We ran HSE06 on r²SCAN geometries on an H atom (neighbours Zn at 1.67 Å (which has 3 O), Zn at 1.74 Å (3 O); nearest O at 2.90 and 2.92 Å) at an O vacancy holding one H (charge 0; as H on metal; the missing O was bonded to 1 Ga and 2 Zn; nearest metals Zn at 1.8 Å, Zn at 2.1 Å, Zn at 2.7 Å, Ga at 2.7 Å and Zn at 2.8 Å) in a-GaZnO (Ga:Zn = 1:5) (remark: not checked against measurements; a learned potential made the glass; this form is never the stable one in HSE06) and found that its one-third of the trace of the ¹H hyperfine tensor is 5.7 MHz, its principal value of A(¹H) with the smallest magnitude is 4.6 MHz, its ¹H hyperfine coupling tensor principal component (intermediate in magnitude) is 5.2 MHz and its principal hyperfine parameter A$_{ii}$ of ¹H (largest in magnitude) is 7.3 MHz.